1. antiparallel bilayer of Bi2Se3 in AbCaB CbAcB stacking, site order: bottom to top, uppercase = anion: HSE06 on r2SCAN+rVV10 geometries (remark: not checked against measurements; rough at this method's coarser settings) V$_{top}$ − V$_{bottom}$ (mean electrostatic potential at each layer's atoms) 3.4 mV
2. R-type (parallel) bilayer GaSe with the stacking sequence AbbA BccB, ε$_{biaxial}$ = +4%, registry given bottom first, anions in caps: rev-vdW-DF2 with spin-orbit coupling (remark: not checked against measurements) V$_{top}$ − V$_{bottom}$ (mean electrostatic potential at each layer's atoms) -15.2 mV
3. two GaSe-type In$_{2}$SeTe layers, Te-In-In-Se (from the bottom) on Se-In-In-Te (from the bottom), AbbA BccB stacked, site order: bottom to top, uppercase = anion: rev-vdW-DF2 with spin-orbit coupling (remark: not checked against measurements) V$_{top}$ − V$_{bottom}$ (mean electrostatic potential at each layer's atoms) -38.5 mV